C18H28CuN6O10 (P-1, triclinic)
functional: r2SCAN+rVV10
Vzz(Cu): -7.79 ×10²¹ V/m²
EFG asymmetry (Cu): 0.15
magnitude of the Cu quadrupole coupling constant: 41.5 MHz
highest Cu NQR frequency: 20.8 MHz

SrMgNi8Sn4 (I422)
functional: r2SCAN
Vzz(Sn): 12.9 ×10²¹ V/m²
EFG asymmetry (Sn): 0.57

lanthanum iridium boride (La2Ir9B6) (P6/mmm, hexagonal)
functional: r2SCAN
Vzz(La): 20.3 ×10²¹ V/m²
EFG asymmetry (La): 0.00
magnitude of the La quadrupole coupling constant: 101 MHz
highest La NQR frequency: 21.7 MHz

barium silver tin selenide (BaAg2SnSe4) (I222, orthorhombic)
functional: r2SCAN+rVV10
Vzz(Sn): -0.85 ×10²¹ V/m²
EFG asymmetry (Sn): 0.83
Vzz(Se): 26.3 ×10²¹ V/m²
EFG asymmetry (Se): 0.75